{"compound": "TiNb4Mo5", "space_group": "P4/mmm", "method": "PET-OMAD-S (machine-learned potential)", "average volume per atom [Å³/atom]": 16.1}
{"compound": "In8Sn", "space_group": "I4/mmm", "system": "(001) surface plane, 5.0 Å film", "method": "DFT (r2SCAN)", "average nearest-neighbor distance [Å]": 3.185, "slab thickness between the outermost nuclei [Å]": 2.522, "closest atom–atom distance [Å]": 3.162}
{"compound": "tetragonal GeO2", "system": "Cu(Ge), 1 in 8", "method": "hybrid DFT (HSE06)", "remark": "doubtful: it includes the strain energy of another functional's geometry", "substitution energy [eV]": 6.70}
{"compound": "SrAu5Zn", "space_group": "I-4m2", "system": "(100) surface plane, 7.1 Å film", "method": "r²SCAN-L", "remark": "doubtful", "near-Fermi-level density of states (DOS, window half-width ≈ 0.2 eV) [states/eV per atom]": 0.245}
{"compound": "B2 IrAl", "system": "Co(Ir), 1 in 16", "method": "DFT (r2SCAN)", "near-Fermi-level density of states (DOS, window half-width ≈ 0.4 eV) [states/eV per atom]": 0.173, "near-E_F spin polarization [%]": 30.12, "M_tot per cell [Bohr magnetons]": 1.496, "maximum atom-resolved spin moment [Bohr magnetons]": 1.368}
{"compound": "TaTe2Se2", "space_group": "Pma2", "method": "DFT (PBEsol)", "formation energy [eV atom⁻¹]": -0.41}
{"compound": "Pd6AuZn", "space_group": "P4/mmm", "method": "DFT (r2SCAN)", "lattice parameter along the a axis [Å]": 3.955, "c [Å]": 7.704}
{"compound": "LaY3Si4", "space_group": "Amm2", "method": "DFT (r2SCAN)", "average volume per atom [Å³/atom]": 22.8}
{"compound": "YPdSn", "space_group": "P31m", "system": "neutral Sn(Pd) (next to 3 Sn and 6 Y), 27-atom cell", "method": "DFT (r2SCAN)", "average outward displacement of the defect's nearest neighbors [Å]": 0.109, "maximum atomic displacement in the host lattice [Å]": 0.133}
{"compound": "Co3AuSb12", "space_group": "R-3", "system": "neutral Co(Sb) (next to 2 Co), 32-atom cell", "method": "vdW-DF-cx", "near-Fermi-level density of states (DOS, window half-width ≈ 0.4 eV) [states/eV per atom]": 0.446, "near-E_F spin polarization [%]": -13.80, "M_tot per cell [Bohr magnetons]": 2.26, "maximum atom-resolved spin moment [Bohr magnetons]": 1.691}
{"compound": "Pb2Sn2S3Se", "space_group": "Pm", "method": "DFT (PBEsol)", "lattice parameter along the a axis [Å]": 7.195, "lattice constant b [Å]": 4.145, "c [Å]": 7.202}
{"compound": "AgHg2AlS4", "space_group": "I-42m", "system": "(100) surface plane, 14.4 Å film", "method": "DFT (r2SCAN)", "ionization potential (IP) [eV]": 6.52}
{"compound": "SrAg2SeTe", "space_group": "P3m1", "system": "(11-20) surface plane, 6.8 Å film", "method": "hybrid DFT (HSE06)", "ionization potential (IP) [eV]": 4.81}
{"compound": "CoCrAs2", "space_group": "Pmn21", "system": "(100) surface plane, 5.2 Å film", "method": "DFT (LDA)", "work function [eV]": 4.79}
{"compound": "Hf4InGaN2", "space_group": "P-6m2", "method": "DFT (LDA)", "near-Fermi-level density of states (DOS, window half-width ≈ 0.4 eV) [states/eV per atom]": 0.335}
{"compound": "BaCuSn", "space_group": "C2/m", "method": "DFT (PBEsol)", "Debye temperature Θ_D from the average sound velocity [K]": 164.8}
{"compound": "SrCaSn", "space_group": "F-43m", "method": "DFT (PBEsol)", "formation energy [eV atom⁻¹]": -0.62}
{"compound": "LaRuNiAs2", "space_group": "P4/nmm", "method": "DFT (PBEsol)", "remark": "without LO-TO splitting", "maximum zone-center phonon frequency (no LO-TO splitting) [cm^-1]": 257}
{"compound": "NbMo3Se4Te4", "space_group": "P3m1", "system": "Cr(Mo) (next to 6 Se), 1 in 9", "method": "MACE-MPA-0 (machine-learned potential)", "remark": "doubtful: it includes the strain energy of another functional's geometry", "substitution energy [eV]": 0.85}
{"compound": "Zr4N5", "space_group": "I4/m", "method": "DFT (PBEsol)", "formation energy [eV atom⁻¹]": -1.70}
{"compound": "MgZn3Te4", "space_group": "Amm2", "system": "Ag(Zn) (site 2 of 2), 1 in 12", "method": "rMS-RPBEl", "remark": "doubtful: it includes the strain energy of another functional's geometry", "substitution energy [eV]": 1.17}
{"compound": "Y3Pt8Cu", "space_group": "Cm", "system": "neutral Va(Pt) (site 3 of 4), 36-atom cell", "method": "DFT (PBEsol)", "average outward displacement of the defect's nearest neighbors [Å]": -0.017, "maximum atomic displacement in the host lattice [Å]": 0.290}
{"compound": "PbSnSe2", "space_group": "R3m", "system": "sheet, 4 layers", "method": "HISS", "remark": "doubtful", "work function [eV]": 5.79}
{"compound": "TaNbV2Ni12", "space_group": "Fmm2", "method": "DFT (PBEsol)", "near-Fermi-level density of states (DOS, window half-width ≈ 0.4 eV) [states/eV per atom]": 0.766, "alloy formation enthalpy from the Pmm2 parent compounds TaVNi6 and NbVNi6 [meV per atom]": -0.015}
{"compound": "La2Pd6P", "system": "(0001) film, about 11 Å thick (on the ordered crystal's own axes), with Cu for the outermost Pd", "method": "DFT (PBEsol)", "average nearest-neighbor distance [Å]": 2.534, "distance between the outermost atomic planes [Å]": 8.798, "substituent–host nearest-neighbor distance in the film [Å]": 2.312}
{"compound": "Cs2CuAuI6", "space_group": "I4/mmm", "system": "neutral Va(I) (6-fold site), 30-atom cell, from the pure elements", "method": "MACE-MPA-0+D3(BJ) (machine-learned potential)", "energy of formation [eV]": 0.92}
{"compound": "CrMoCN", "space_group": "P3m1", "system": "(11-20) surface plane, 5.6 Å film", "method": "DFT (PBEsol)", "work function [eV]": 4.25}
{"compound": "Ti2As", "space_group": "I4/mmm", "system": "(001) surface plane, 14.1 Å film", "method": "DFT (PBEsol)", "surface energy per unit area [J/m^2]": 1.80}
{"compound": "cubic BaSnO3", "space_group": "Pm-3m", "system": "Li substituting for Sn, 1 in 8", "method": "DFT (PBEsol)", "remark": "doubtful: the moment doesn't fit the electron count, so bands are partly filled on this k-mesh", "M_tot per cell [Bohr magnetons]": 2.807, "maximum atom-resolved spin moment [Bohr magnetons]": 0.255}
{"compound": "Ga2Al3N5", "space_group": "I4/mmm", "system": "(110) surface plane, 8.2 Å film", "method": "r²SCAN+rVV10", "ionization potential (IP) [eV]": 4.75}
{"compound": "MnFe4B2P", "space_group": "Fmmm", "system": "Cl substituting for P, 1 in 4", "method": "HSE12", "M_tot per cell [Bohr magnetons]": 53.33, "maximum atom-resolved spin moment [Bohr magnetons]": 3.195}
{"compound": "ZrTe", "space_group": "P-6m2", "system": "P substituting for Te, 1 in 18", "method": "rMS-RPBEl", "near-Fermi-level density of states (DOS, window half-width ≈ 0.4 eV) [states/eV per atom]": 0.321}